DFT results

Compound & Space group & Method & Remark & Energy of mixing from Sr and Li in the Fm-3m structure [meV/atom] \\
\hline
SrLi$_3$ & Pm$\bar{3}$m, #221 & GGA-PBEsol & doubtful: the cell and its end members may not have kept one structure & 108.9 \\